DFT results

formula	symmetry	method	result
TmNi₄Au	F4̄3m, no. 216	r2SCAN	net moment without 4f moments 1.32 μB per formula unit; magnetisation without 4f moments 0.19 T; spin polarisation at Fermi level percent without 4f moments -67
TlGaAl2Cl8	P-3m1	r2SCAN+rVV10	nearest neighbours (Al–Cl) 2.12 Å; nearest neighbours (Ga–Cl) 2.99 Å; nearest neighbours (Tl–Cl) 3.25 Å
Cu₃In₃Ta₂S₈	C2, no. 5	r2SCAN shifted to the HSE06 gap	onset of direct absorption at 1 per μm 2.86 eV; theoretical onset above band gap 0.18 eV; onset of direct absorption at 10 per μm 3.07 eV; direct absorption at 589 nm 0.00 per μm; efficiency of an ideal solar cell 0.5 μm thick by direct absorption 6.0 %
C4H12CuN2O4	P21/c	r2SCAN+rVV10	net moment 0.04 μB/atom
Cs₂CuAl₃F₁₂	R3̄m, no. 166	r2SCAN	electron mass (in the ab plane) 0.54 m_e; electron mass (along c) 0.56 m_e
1:2 ordered perovskite Ba₃CoNb₂O₉	-	GW (G₀W₀@r2SCAN)	theoretical band gap 2.39 eV
Au₆In	P4/mmm, no. 123	r2SCAN	energy of formation -0.01 eV/atom
Sc₄Cu₃Ga₁₆	P4/mmm, no. 123	r2SCAN	absorption of a small sphere in water (400 to 700 nm) 9.9 μm²/μm³; absorption of a small sphere in water (700 to 1350 nm) 3.4 μm²/μm³
La₂Ag₂As₃	C2/m, no. 12	r2SCAN	hole mass (along b) 0.16 m_e; hole mass (at 9° from c) 0.62 m_e; hole mass (at 9° from the normal to the bc plane) 1.2 m_e
Eu₃Pt₇B₂	R3̄m, no. 166	r2SCAN	bulk modulus 153 GPa
Sc₂RuIn	P4/mmm, no. 123	r2SCAN	permittivity at 633 nm (ε1) 1.5; permittivity at 633 nm (ε2) 22
RhPt₇Cu₄	P3̄m1, no. 164	r2SCAN	states at the Fermi level 0.91 per eV per atom